DFT results

- isolated neutral Ge–La atom pair, lowest state identified, spin-unrestricted SCF: scalar-relativistic r2SCAN ⟨S²⟩(R = 1.3 Å) 0.75, ⟨S²⟩(R = 1.4 Å) 0.75, ⟨S²⟩(R = 1.5 Å) 0.75, ⟨S²⟩(R = 1.6 Å) 0.75, ⟨S²⟩(R = 1.8 Å) 0.75, ⟨S²⟩(R = 2 Å) 0.76
- isolated neutral Cr–Re atom pair, lowest state identified, spin-unrestricted SCF: scalar-relativistic r2SCAN ⟨S²⟩(R = 1.3 Å) 0.75, ⟨S²⟩(R = 1.4 Å) 0.76, ⟨S²⟩(R = 1.5 Å) 0.76, ⟨S²⟩(R = 1.6 Å) 0.83, ⟨S²⟩(R = 1.8 Å) 2.32, ⟨S²⟩(R = 2 Å) 3.34
- isolated neutral Nb–Hf atom pair, lowest state identified, spin-unrestricted SCF: scalar-relativistic r2SCAN ⟨S²⟩(R = 1.4 Å) 0.75, ⟨S²⟩(R = 1.5 Å) 0.75, ⟨S²⟩(R = 1.6 Å) 0.76, ⟨S²⟩(R = 1.8 Å) 1.76, ⟨S²⟩(R = 2 Å) 3.80, ⟨S²⟩(R = 2.2 Å) 3.91
- isolated neutral Se–Nb atom pair, lowest state identified, spin-unrestricted SCF: scalar-relativistic r2SCAN ⟨S²⟩(R = 1.3 Å) 3.76, ⟨S²⟩(R = 1.4 Å) 3.76, ⟨S²⟩(R = 1.5 Å) 3.76, ⟨S²⟩(R = 1.6 Å) 3.76, ⟨S²⟩(R = 1.8 Å) 3.77, ⟨S²⟩(R = 2 Å) 3.79
- an isolated pair of neutral Ti and Pb atoms, lowest electronic state found, spin-unrestricted: scalar-relativistic r2SCAN ⟨S²⟩(R = 1.3 Å) 2.12, ⟨S²⟩(R = 1.4 Å) 2.14, ⟨S²⟩(R = 1.5 Å) 2.11, ⟨S²⟩(R = 1.6 Å) 2.11, ⟨S²⟩(R = 1.8 Å) 2.17, ⟨S²⟩(R = 2 Å) 6.08
- an isolated pair of neutral B and Sr atoms, lowest electronic state found, spin-unrestricted: scalar-relativistic r2SCAN ⟨S²⟩(R = 0.9 Å) 0.76, ⟨S²⟩(R = 1 Å) 0.76, ⟨S²⟩(R = 1.1 Å) 0.76, ⟨S²⟩(R = 1.2 Å) 0.76, ⟨S²⟩(R = 1.3 Å) 0.77, ⟨S²⟩(R = 1.4 Å) 0.77
- isolated neutral Co–Se atom pair, lowest state identified, spin-unrestricted SCF: scalar-relativistic r2SCAN ⟨S²⟩(R = 0.25 Å) 0.75, ⟨S²⟩(R = 0.3 Å) 0.75, ⟨S²⟩(R = 0.35 Å) 3.75, ⟨S²⟩(R = 0.4 Å) 3.75, ⟨S²⟩(R = 0.45 Å) 3.75, ⟨S²⟩(R = 0.5 Å) 3.76
- isolated neutral K–I atom pair, lowest state identified, spin-unrestricted SCF: scalar-relativistic r2SCAN ⟨S²⟩(R = 0.25 Å) 2.01, ⟨S²⟩(R = 0.3 Å) 2.47, ⟨S²⟩(R = 0.35 Å) 0.00, ⟨S²⟩(R = 0.4 Å) 0.00, ⟨S²⟩(R = 0.45 Å) 0.00, ⟨S²⟩(R = 0.5 Å) 2.01
- isolated neutral Be–Si atom pair, lowest state identified, spin-unrestricted SCF: scalar-relativistic r2SCAN ⟨S²⟩(R = 0.05 Å) 0.00, ⟨S²⟩(R = 0.07 Å) 0.00, ⟨S²⟩(R = 0.1 Å) 0.00, ⟨S²⟩(R = 0.125 Å) 0.00, ⟨S²⟩(R = 0.15 Å) 0.00, ⟨S²⟩(R = 0.2 Å) 0.00
- isolated neutral Ne–V atom pair, lowest state identified, spin-unrestricted SCF: scalar-relativistic r2SCAN ⟨S²⟩(R = 0.125 Å) 3.75, ⟨S²⟩(R = 0.15 Å) 3.75, ⟨S²⟩(R = 0.2 Å) 0.75, ⟨S²⟩(R = 0.25 Å) 0.76, ⟨S²⟩(R = 0.3 Å) 0.76, ⟨S²⟩(R = 0.35 Å) 0.76
- an isolated pair of neutral Li and Re atoms, lowest electronic state found, spin-unrestricted: scalar-relativistic r2SCAN ⟨S²⟩(R = 0.4 Å) 1.00, ⟨S²⟩(R = 0.45 Å) 1.00, ⟨S²⟩(R = 0.5 Å) 2.01, ⟨S²⟩(R = 0.6 Å) 2.02, ⟨S²⟩(R = 0.7 Å) 1.00, ⟨S²⟩(R = 0.8 Å) 1.00
- isolated neutral Na–Te atom pair, lowest state identified, spin-unrestricted SCF: scalar-relativistic r2SCAN ⟨S²⟩(R = 0.25 Å) 3.75, ⟨S²⟩(R = 0.3 Å) 3.75, ⟨S²⟩(R = 0.35 Å) 0.75, ⟨S²⟩(R = 0.45 Å) 0.75, ⟨S²⟩(R = 0.5 Å) 0.75, ⟨S²⟩(R = 0.6 Å) 0.76
- an isolated pair of neutral Rh and Tl atoms, lowest electronic state found, spin-unrestricted: scalar-relativistic r2SCAN ⟨S²⟩(R = 0.4 Å) 2.01, ⟨S²⟩(R = 0.45 Å) 2.00, ⟨S²⟩(R = 0.5 Å) 1.00, ⟨S²⟩(R = 0.6 Å) 0.00, ⟨S²⟩(R = 0.7 Å) 0.00, ⟨S²⟩(R = 0.8 Å) 0.00
- isolated neutral Fe–Ni atom pair, lowest state identified, spin-unrestricted SCF: scalar-relativistic r2SCAN ⟨S²⟩(R = 1.2 Å) 2.12, ⟨S²⟩(R = 1.3 Å) 6.03, ⟨S²⟩(R = 1.4 Å) 6.04, ⟨S²⟩(R = 1.5 Å) 6.05, ⟨S²⟩(R = 1.6 Å) 6.05, ⟨S²⟩(R = 1.8 Å) 6.08
- isolated neutral He–Si atom pair, lowest state identified, spin-unrestricted SCF: scalar-relativistic r2SCAN ⟨S²⟩(R = 0.05 Å) 2.01, ⟨S²⟩(R = 0.07 Å) 2.01, ⟨S²⟩(R = 0.1 Å) 2.01, ⟨S²⟩(R = 0.125 Å) 2.01, ⟨S²⟩(R = 0.15 Å) 2.01, ⟨S²⟩(R = 0.2 Å) 2.01
- isolated neutral He–Cu atom pair, lowest state identified, spin-unrestricted SCF: scalar-relativistic r2SCAN ⟨S²⟩(R = 0.25 Å) 0.76, ⟨S²⟩(R = 0.3 Å) 0.75, ⟨S²⟩(R = 0.35 Å) 0.75, ⟨S²⟩(R = 0.4 Å) 0.75, ⟨S²⟩(R = 0.45 Å) 0.75, ⟨S²⟩(R = 0.5 Å) 0.75
- an isolated pair of neutral Ne and Re atoms, lowest electronic state found, spin-unrestricted: scalar-relativistic r2SCAN ⟨S²⟩(R = 1.2 Å) 3.78, ⟨S²⟩(R = 1.3 Å) 3.78, ⟨S²⟩(R = 1.4 Å) 3.78, ⟨S²⟩(R = 1.5 Å) 3.77, ⟨S²⟩(R = 1.6 Å) 3.78, ⟨S²⟩(R = 1.8 Å) 8.79
- an isolated pair of neutral Cl and Mn atoms, lowest electronic state found, spin-unrestricted: scalar-relativistic r2SCAN ⟨S²⟩(R = 1.8 Å) 12.01, ⟨S²⟩(R = 2 Å) 12.01
- isolated neutral Ne–Tc atom pair, lowest state identified, spin-unrestricted SCF: scalar-relativistic r2SCAN ⟨S²⟩(R = 1.1 Å) 0.77, ⟨S²⟩(R = 1.2 Å) 3.78, ⟨S²⟩(R = 1.3 Å) 3.78, ⟨S²⟩(R = 1.4 Å) 3.77, ⟨S²⟩(R = 1.5 Å) 3.77, ⟨S²⟩(R = 1.6 Å) 3.78
- isolated neutral Sc–Ti atom pair, lowest state identified, spin-unrestricted SCF: scalar-relativistic r2SCAN ⟨S²⟩(R = 1.8 Å) 0.77, ⟨S²⟩(R = 2 Å) 8.96
- isolated neutral Sc–As atom pair, lowest state identified, spin-unrestricted SCF: scalar-relativistic r2SCAN ⟨S²⟩(R = 0.25 Å) 0.00, ⟨S²⟩(R = 0.3 Å) 0.00, ⟨S²⟩(R = 0.35 Å) 0.00, ⟨S²⟩(R = 0.4 Å) 0.00, ⟨S²⟩(R = 0.45 Å) 2.01, ⟨S²⟩(R = 0.5 Å) 2.01
- isolated neutral Se–La atom pair, lowest state identified, spin-unrestricted SCF: scalar-relativistic r2SCAN ⟨S²⟩(R = 0.3 Å) 0.75, ⟨S²⟩(R = 0.35 Å) 0.75, ⟨S²⟩(R = 0.4 Å) 0.75, ⟨S²⟩(R = 0.45 Å) 0.77, ⟨S²⟩(R = 0.5 Å) 0.75, ⟨S²⟩(R = 0.6 Å) 8.77
- an isolated pair of neutral Hf and Ta atoms, lowest electronic state found, spin-unrestricted: scalar-relativistic r2SCAN ⟨S²⟩(R = 1.5 Å) 0.76, ⟨S²⟩(R = 1.6 Å) 0.76, ⟨S²⟩(R = 1.8 Å) 1.76, ⟨S²⟩(R = 2 Å) 3.82, ⟨S²⟩(R = 2.2 Å) 3.79
- isolated neutral Nb–Cd atom pair, lowest state identified, spin-unrestricted SCF: scalar-relativistic r2SCAN ⟨S²⟩(R = 2.2 Å) 8.77, ⟨S²⟩(R = 2.4 Å) 8.77, ⟨S²⟩(R = 2.6 Å) 8.76, ⟨S²⟩(R = 2.8 Å) 8.77
- an isolated pair of neutral Zr and Pb atoms, lowest electronic state found, spin-unrestricted: scalar-relativistic r2SCAN ⟨S²⟩(R = 1.4 Å) 2.02, ⟨S²⟩(R = 1.5 Å) 2.02, ⟨S²⟩(R = 1.6 Å) 2.02, ⟨S²⟩(R = 1.8 Å) 2.03, ⟨S²⟩(R = 2 Å) 2.06, ⟨S²⟩(R = 2.2 Å) 0.77
- an isolated pair of neutral Sb and Ir atoms, lowest electronic state found, spin-unrestricted: scalar-relativistic r2SCAN ⟨S²⟩(R = 1.5 Å) 0.00, ⟨S²⟩(R = 1.6 Å) 0.00, ⟨S²⟩(R = 1.8 Å) 0.00, ⟨S²⟩(R = 2 Å) 0.00, ⟨S²⟩(R = 2.2 Å) 0.00
- an isolated pair of neutral H and Ar atoms, lowest electronic state found, spin-unrestricted: scalar-relativistic r2SCAN ⟨S²⟩(R = 2 Å) 0.75, ⟨S²⟩(R = 2.2 Å) 0.75, ⟨S²⟩(R = 2.4 Å) 0.75, ⟨S²⟩(R = 2.6 Å) 0.75
- isolated neutral F–K atom pair, lowest state identified, spin-unrestricted SCF: scalar-relativistic r2SCAN ⟨S²⟩(R = 0.9 Å) 0.00, ⟨S²⟩(R = 1 Å) 0.00, ⟨S²⟩(R = 1.1 Å) 0.00, ⟨S²⟩(R = 1.2 Å) 0.00, ⟨S²⟩(R = 1.3 Å) 0.00, ⟨S²⟩(R = 1.4 Å) 0.00
- an isolated pair of neutral F and Pt atoms, lowest electronic state found, spin-unrestricted: scalar-relativistic r2SCAN ⟨S²⟩(R = 0.6 Å) 0.76, ⟨S²⟩(R = 0.7 Å) 0.76, ⟨S²⟩(R = 0.8 Å) 0.75, ⟨S²⟩(R = 0.9 Å) 0.76, ⟨S²⟩(R = 1 Å) 0.76, ⟨S²⟩(R = 1.1 Å) 0.76
- isolated neutral Sr–Ag atom pair, lowest state identified, spin-unrestricted SCF: scalar-relativistic r2SCAN ⟨S²⟩(R = 0.3 Å) 3.75, ⟨S²⟩(R = 0.35 Å) 0.77, ⟨S²⟩(R = 0.4 Å) 1.23, ⟨S²⟩(R = 0.45 Å) 3.78, ⟨S²⟩(R = 0.5 Å) 0.76, ⟨S²⟩(R = 0.6 Å) 3.76
- isolated neutral Ne–Ne atom pair, lowest state identified, spin-unrestricted SCF: scalar-relativistic r2SCAN ⟨S²⟩(R = 1.4 Å) 0.00, ⟨S²⟩(R = 1.5 Å) 0.00, ⟨S²⟩(R = 1.6 Å) 0.00, ⟨S²⟩(R = 1.8 Å) 0.00, ⟨S²⟩(R = 2 Å) 0.00, ⟨S²⟩(R = 2.2 Å) 0.00
- isolated neutral Ne–Ag atom pair, lowest state identified, spin-unrestricted SCF: scalar-relativistic r2SCAN ⟨S²⟩(R = 0.2 Å) 3.75, ⟨S²⟩(R = 0.25 Å) 3.75, ⟨S²⟩(R = 0.3 Å) 3.75, ⟨S²⟩(R = 0.35 Å) 3.75, ⟨S²⟩(R = 0.4 Å) 0.76, ⟨S²⟩(R = 0.45 Å) 0.76